Simulation summary

- *CHNH<sub>2</sub> → *CNH<sub>2</sub> + *H on NiAl(100) (Al-terminated): harmonic transition-state theory on rev-vdW-DF2 (remark: this method missed its lab check on barriers) decadic logarithm of the forward rate coefficient in s⁻¹ at 200 °C 0.9, decadic logarithm of the forward rate coefficient in s⁻¹ at 300 °C 3.2, decadic logarithm of the forward rate coefficient in s⁻¹ at 400 °C 4.9, log10 of the site-normalized backward rate constant in s⁻¹ at unit coverages, 300 °C 6.6